V2MoGe6 (C222), (001) surface, 19.7 Å film by MACE-MPA-0 (machine-learned potential) -> surface energy γ 1.02 J m⁻²
ZnMgSiO<sub>4</sub> (Pmc2<sub>1</sub>, No. 26), neutral vacant Mg site, 28-site supercell by DD-r²SCANH (remark: doubtful: a hybrid seldom loses a moment, so this one has probably kept a false state from its start) -> computed maximum gap around the Fermi energy 4.654 eV, computed energy gap between occupied and unoccupied states 1.541 eV, total magnetic moment per cell 0.000 μ_B, maximum spin magnetic moment on a single atom 0.598 μ_B
CoNi4Cu5 (C2/m), (100) surface, 18.6 Å film by MACE-MPA-0 (machine-learned potential) -> surface energy γ 1.90 J m⁻²
CTa<sub>2</sub>, thin (11-20)-oriented layer, thickness ~8 Å, Nb replacing the outermost Ta atoms by LDA -> electron work function 3.70 eV